DFT results

Q: What does PBEsol on HSE06 geometries give for the vacancy-Ca pair (VO–CaGa) in β-gallium oxide (charge +2, spin 1/2, on the Ga site with 4 O at a mean 1.84 Å and the O site with 3 Ga at a mean 1.91 Å, about C1 symmetry, nucleus: Ca with 5 O at 2.10 to 2.71 Å, part of the defect, 2.34 Å from the atom with the most spin) (remark: the isotropic part lacks core polarization)?
A: The isotropic ⁴³Ca hyperfine coupling a is 2.36 MHz and the anisotropic ⁴³Ca hyperfine constant b (A∥ = a + 2b) is -0.14 MHz.